Computed values

| formula | space group | case | method | remark | result | experiment |
|---|---|---|---|---|---|---|
| Sc<sub>2</sub>TiZnN | P4/mmm, #123 | - | DFT-HSE06 | - | N(E) within ~0.2 eV of E<sub>F</sub> 0.319 states/eV per atom | - |
| LaPd<sub>2</sub>Sn<sub>2</sub> | C2/m, #12 | - | HSEsol | - | N(E) within ~0.2 eV of E<sub>F</sub> 0.416 states/eV per atom | - |
| L12 FePd3 | Pm-3m | +1.5% biaxial strain in the (110) plane | OFR2 | - | N(E) within ~0.2 eV of E<sub>F</sub> 0.817 states/eV per atom; ⟨v<sub>F</sub>⟩ 3.220 10⁵ m/s; spin polarisation near the Fermi level -45.65 %; largest local magnetic moment (spin contribution) 3.326 μB; energy difference ΔE with respect to the unstrained lattice 6.229 meV atom⁻¹; mean in-plane stress σ<sub>∥</sub> (positive = tensile) 4.742 GPa | unstrained FePd3 (Cu3Au type, Pm-3m): ordered moment 2.7 μB (for Fe) |
| MnCoNiTl | F-43m, #216 | - | SCAN | - | N(E) within ~0.2 eV of E<sub>F</sub> 0.383 states/eV per atom; ⟨v<sub>F</sub>⟩ 6.408 10⁵ m/s; spin polarisation near the Fermi level 2.37 %; largest local magnetic moment (spin contribution) 3.810 μB | - |
| NiAu<sub>2</sub>CuSn<sub>2</sub> | Immm, #71 | +0.75% [001] uniaxial strain | DFT-HSE06 | - | N(E) within ~0.2 eV of E<sub>F</sub> 0.312 states/eV per atom; energy difference ΔE with respect to the unstrained lattice 0.266 meV atom⁻¹; axial stress under uniaxial loading (tensile positive) 0.877 GPa | - |
| LaNi<sub>2</sub>Al<sub>3</sub> | P6/mmm, #191 | - | DFT-r2SCAN | - | N(E) within ~0.2 eV of E<sub>F</sub> 0.639 states/eV per atom; Drude plasma energy ħω_p averaged over directions 4.907 eV; basal-plane Drude plasma energy ħω_p 4.834 eV; intraband plasma energy for polarisation parallel to the c axis 5.049 eV; direction-averaged ρλ 11.24 10⁻¹⁶ Ω m²; in-plane ρλ product 10.68 10⁻¹⁶ Ω m² | - |
| GaB4P4Sb | Imm2 | - | r2SCAN+SOC | - | N(E) within ~0.2 eV of E<sub>F</sub> 0.021 states/eV per atom | - |
| PbGe | Pmma | on the lattice of SnGe | TM | - | N(E) within ~0.2 eV of E<sub>F</sub> 0.213 states/eV per atom; ⟨v<sub>F</sub>⟩ 5.050 10⁵ m/s | - |
| TaWCN | Pm, #6 | - | DFT-r2SCAN | - | N(E) within ~0.2 eV of E<sub>F</sub> 0.059 states/eV per atom | - |
| Pt<sub>4</sub>Hg | R-3m, #166 | - | DFT-r2SCAN | - | N(E) within ~0.2 eV of E<sub>F</sub> 1.264 states/eV per atom | - |
| HfTi<sub>2</sub>N | Cmmm, #65 | - | DFT-PBEsol | - | N(E) within ~0.2 eV of E<sub>F</sub> 0.413 states/eV per atom; ⟨v<sub>F</sub>⟩ 3.716 10⁵ m/s; G<sub>VRH</sub> 97.53 GPa; VRH Young's modulus 242.3 GPa; Drude plasma energy ħω_p averaged over directions 3.562 eV; direction-averaged ρλ 17.88 10⁻¹⁶ Ω m² | - |
| Nb3W5 | P4/mmm | - | DFT-HSE06 | - | N(E) within ~0.2 eV of E<sub>F</sub> 0.408 states/eV per atom | - |
| HfNbV2C4 | P2/m | - | DFT-r2SCAN | - | N(E) within ~0.2 eV of E<sub>F</sub> 0.448 states/eV per atom | - |
| TaRu<sub>4</sub>Al<sub>3</sub> | P4/mmm, #123 | - | DFT-HSE06 | - | N(E) within ~0.2 eV of E<sub>F</sub> 0.296 states/eV per atom | - |
| RuPdSi2 | Fm-3m | on the lattice of RuPdGa2 | SCAN+rVV10 | - | N(E) within ~0.2 eV of E<sub>F</sub> 0.874 states/eV per atom; ⟨v<sub>F</sub>⟩ 3.973 10⁵ m/s | - |
| HfMoS<sub>3</sub>Te | P3m1, #156 | under 4 GPa | HSE06+D3(BJ) | - | N(E) within ~0.2 eV of E<sub>F</sub> 0.514 states/eV per atom | - |
| CaAlIn<sub>5</sub> | P4/mmm, #123 | - | AM05 | - | N(E) within ~0.2 eV of E<sub>F</sub> 0.359 states/eV per atom | - |
| YCu<sub>3</sub>As<sub>2</sub> | P-3m1, #164 | with the lattice vectors of YCu<sub>3</sub>P<sub>2</sub> | PBEsol+SOC | - | N(E) within ~0.2 eV of E<sub>F</sub> 0.091 states/eV per atom | - |
| Ti<sub>2</sub>InS | R3m, #160 | - | DFT-HSE06 | - | N(E) within ~0.2 eV of E<sub>F</sub> 0.551 states/eV per atom; ⟨v<sub>F</sub>⟩ 3.541 10⁵ m/s | - |
| TaAgPtNi | I-4m2, #119 | - | DFT-HSE06 | - | N(E) within ~0.2 eV of E<sub>F</sub> 0.676 states/eV per atom; ⟨v<sub>F</sub>⟩ 2.863 10⁵ m/s | - |
| MoNi<sub>4</sub> | I4/m, #87 | (001) biaxial strain, ε<sub>∥</sub> = +3%, ε<sub>⊥</sub> = 0 | DFT-HSE06 | - | N(E) within ~0.2 eV of E<sub>F</sub> 0.606 states/eV per atom; energy difference ΔE with respect to the unstrained lattice 29.82 meV atom⁻¹; mean in-plane stress σ<sub>∥</sub> (positive = tensile) 13.14 GPa | - |
| BaYSb | P4/nmm, #129 | with the lattice vectors of BaCaSb | SOGGA | doubtful: the average over energy may be far from the value at the Fermi level itself, and can even change the other way | N(E) within ~0.2 eV of E<sub>F</sub> 1.641 states/eV per atom | - |
| aluminum | Fm-3m, #225 | - | DFT-HSE06 | - | N(E) within ~0.2 eV of E<sub>F</sub> 0.356 states/eV per atom; ⟨v<sub>F</sub>⟩ 15.99 10⁵ m/s | - |
| TaNbAsP | Pmm2, #25 | (001) in-plane biaxial strain of -1% | DFT (LDA) | - | N(E) within ~0.2 eV of E<sub>F</sub> 0.123 states/eV per atom | - |